Computed values

[HISS] Cl on O's site in amorphous Ga2O3 (remark: a learned potential made the glass; not checked against measurements): standard deviation over sites of the Fermi level, counted upwards from the conduction band minimum, at which the ion takes two electrons and parts into a neutral O vacancy and a distant ion (charge +1) = 0.17 eV